Simulation summary

Y2CuGe2O8 (Cm, no. 8)
functional: DFT-r2SCAN
bulk modulus: 106 GPa

BaSb2S4 (P21/c, no. 14)
functional: r2SCAN+rVV10
bulk modulus: 33 GPa

Ba4Mg3Ag2 (C2/m, no. 12)
functional: DFT-r2SCAN
bulk modulus: 16 GPa

Ag7VF12 (R-3, no. 148)
functional: DFT-r2SCAN
bulk modulus: 42 GPa

BaSr4Au2O8 (I4/mmm, no. 139)
functional: DFT-r2SCAN
bulk modulus: 100 GPa

Ti3GaB4 (Pmmm, no. 47)
functional: DFT-r2SCAN
bulk modulus: 205 GPa

CaYGaGe (Amm2, no. 38)
functional: DFT-r2SCAN
bulk modulus: 63 GPa

ScV3Ru4 (P4/mmm, no. 123)
functional: DFT-r2SCAN
bulk modulus: 213 GPa

LiTaIrGa (F-43m, no. 216)
functional: DFT-r2SCAN
bulk modulus: 193 GPa

Y5Ru2Sn (I4/mcm, no. 140)
functional: DFT-r2SCAN
bulk modulus: 64 GPa

SrCa7 (Fm-3m, no. 225)
functional: DFT-r2SCAN
bulk modulus: 17 GPa

Zr4IrPd3 (Pm, no. 6)
functional: DFT-r2SCAN
bulk modulus: 152 GPa

SrAg2AuIn (Imm2, no. 44)
functional: DFT-r2SCAN
bulk modulus: 63 GPa

V2Co3Ga (Cmmm, no. 65)
functional: DFT-r2SCAN
bulk modulus: 195 GPa

Nb8PdSi2Sb4 (I-42m, no. 121)
functional: DFT-r2SCAN
bulk modulus: 159 GPa

Ta3Nb3Ir2 (R32)
functional: DFT-r2SCAN
bulk modulus: 247 GPa

LuAuSi (P-6m2, no. 187)
functional: DFT-r2SCAN
bulk modulus: 117 GPa

LaBi6O4(PO4)4 (P-1, no. 2)
functional: DFT-r2SCAN
bulk modulus: 71 GPa

CaMgAu2Zn2 (P-3m1, no. 164)
functional: DFT-r2SCAN
bulk modulus: 69 GPa

Ag3Au4Ga (I4/mmm, no. 139)
functional: DFT-r2SCAN
bulk modulus: 123 GPa

Sc2Ir (Fd-3m, no. 227)
functional: DFT-r2SCAN
bulk modulus: 123 GPa

Sc2CuSi (P21/m, no. 11)
functional: DFT-r2SCAN
bulk modulus: 96 GPa

CaZn4 (I4/mmm, no. 139)
functional: DFT-r2SCAN
bulk modulus: 62 GPa

TlBS2 (R-3m, no. 166)
functional: DFT-r2SCAN
bulk modulus: 22 GPa